Computed values

Crystal & Space group & Case & Method & Formation enthalpy [eV/atom] \\
\hline
triclinic Zr$_{4}$Ta$_{9}$CuC$_{11}$ & P1 & no spin & r2SCAN meta-GGA & -0.7 \\
hexagonal MgZrAs$_{2}$ & P6$_{3}$mc & - & r2SCAN meta-GGA & -1.0 \\
triclinic MgTi$_{3}$O$_{7}$ & P$\bar{1}$ & - & r2SCAN meta-GGA & -3.3 \\
trigonal Cs$_{2}$Ge$_{2}$Si$_{2}$O$_{9}$ & P$\bar{3}$ & - & r2SCAN meta-GGA & -2.3 \\
trigonal LiZr$_{2}$N$_{3}$ & P$\bar{3}$m1 & - & r2SCAN meta-GGA & -1.7 \\
trigonal Al$_{9}$O$_{12}$(AsO$_{4}$) & P3 & - & r2SCAN meta-GGA & -3.0 \\
trigonal NaPbLaIr$_{6}$B$_{7}$N$_{7}$Te$_{12}$ & P3 & - & r²SCAN+rVV10 & -0.8 \\
monoclinic Hf$_{10}$C$_{6}$As$_{5}$ & P2/m & - & r2SCAN meta-GGA & -1.0 \\